Simulation summary

Crystal, Case, Functional, Remark, Result
amorphous oxide of Ga and Zn in the atomic ratio 1:2, "O atom (bonded to 2 Ga and 1 Zn at 1.83 to 2.05 Å), pristine, quenched model 5", DFT (r2SCAN), such values missed their lab check; a learned potential made the glass, ¹⁷O quadrupole coupling C_Q (eQV_zz/h) 4.55 MHz; asymmetry parameter η of the electric field gradient tensor 0.75
amorphous oxide of In and Zn in the atomic ratio 5:1, "O atom (bonded to 2 In and 1 Zn; to 3 In and 1 Zn without the defect; 3.16 Å from the defect) at interstitial H (charge -1; as H on metal; nearest metals In at 1.8 Å, Zn at 1.9 Å, In at 2.8 Å, Zn at 2.9 Å and In at 2.9 Å)", DFT (r2SCAN), such values missed their lab check; a learned potential made the glass; usually not the lowest form at this charge, ¹⁷O quadrupole coupling C_Q (eQV_zz/h) 3.55 MHz; asymmetry parameter η of the electric field gradient tensor 0.84
"amorphous mixed oxide of indium, gallium and zinc in the atomic proportions 1:1:4", "O atom (bonded to 1 In and 3 Zn; 3.43 Å from the defect) at interstitial H (charge -1; as a hydroxyl; nearest metals Zn at 2.5 Å, In at 2.6 Å, Zn at 2.9 Å, In at 2.9 Å and Zn at 3.4 Å)", LAK on r2SCAN geometries, "such values missed their lab check; a learned potential made the glass; metals trap two of the electrons, and in HSE06 such forms are almost never as stable as charge +1; includes a lasting rearrangement of the glass", ¹⁷O quadrupole coupling C_Q (eQV_zz/h) -2.34 MHz
amorphous In-Ga-Zn oxide (In:Ga:Zn = 2:3:1), "O atom (bonded to 3 In and 1 Zn; 2.71 Å from the defect) at an O vacancy with one H 3.4 Å away (charge -1; as H on metal; the missing O was bonded to 2 In, 1 Ga and 1 Zn; the metals nearest to the vacant site are In at 1.5 Å, In at 1.8 Å, In at 2.6 Å, In at 2.8 Å and Ga at 3.4 Å)", LAK on r2SCAN geometries, "such values missed their lab check; a learned potential made the glass; metals trap two of the electrons, and in HSE06 such forms are almost never as stable as charge +1", ¹⁷O quadrupole coupling C_Q (eQV_zz/h) -2.25 MHz
amorphous oxide of In and Zn in the atomic ratio 1:5, "O atom (bonded to 1 In and 2 Zn; to 2 In and 2 Zn without the defect; 2.03 Å from the defect) at an O vacancy (charge +2; the missing O was bonded to 2 In and 2 Zn; nearest metals In at 2.4 Å, In at 2.5 Å, Zn at 2.6 Å, Zn at 2.6 Å and Zn at 3.4 Å)", LAK on r2SCAN geometries, such values missed their lab check; a learned potential made the glass, ¹⁷O quadrupole coupling C_Q (eQV_zz/h) -2.82 MHz
Ga2O3 in the amorphous phase, "O atom (bonded to 3 Ga; 3.24 Å from the defect) at an O vacancy (charge 0; the missing O was bonded to 3 Ga; nearest metals Ga at 1.4 Å, Ga at 1.5 Å, Ga at 2.8 Å, Ga at 3.2 Å and Ga at 3.3 Å)", HSE06 on r2SCAN geometries, such values missed their lab check; a learned potential made the glass, ¹⁷O quadrupole coupling C_Q (eQV_zz/h) 6.80 MHz
amorphous oxide of Ga and Zn in the atomic ratio 2:1, "O atom (bonded to 1 Ga and 2 Zn; 1.95 Å from the defect) at interstitial H (charge +1; as a hydroxyl; nearest metals Zn at 2.4 Å, Zn at 2.5 Å, Ga at 2.6 Å, Zn at 2.7 Å and Ga at 3.0 Å)", DFT (r2SCAN), such values missed their lab check; a learned potential made the glass; includes a lasting rearrangement of the glass, ¹⁷O quadrupole coupling C_Q (eQV_zz/h) 3.85 MHz; asymmetry parameter η of the electric field gradient tensor 0.12
"amorphous mixed oxide of indium, gallium and zinc in the atomic proportions 3:1:1", "O atom (bonded to 2 In and 1 Ga; 2.73 Å from the defect) at an O vacancy with one H 2.7 Å away (charge -1; as H on metal; the missing O was bonded to 4 In; the metals nearest to the vacant site are In at 1.9 Å, In at 2.3 Å, In at 2.6 Å, In at 2.7 Å and In at 2.8 Å)", HSE06 on r2SCAN geometries, "such values missed their lab check; a learned potential made the glass; it may ionize in a larger cell; metals trap two of the electrons, and in HSE06 such forms are almost never as stable as charge +1", ¹⁷O quadrupole coupling C_Q (eQV_zz/h) 5.87 MHz